Task: estimate the DFT (r2SCAN) result for MoTaAs₂ (space group P3̄m1).
Answer: density of electronic states g(E) within roughly 0.2 eV on either side of the Fermi level 0.411 states/eV per atom and ⟨v_F⟩ 4.574 10⁵ m/s